Computed values

We ran ωB97M-V//PBE0-D3(BJ) on the gas-phase reaction Al(C2H5)3 → Al(C2H5)2 + C2H5 (remark: not checked against measurements) and found that its 298 K enthalpy of reaction is 329.0 kJ/mol.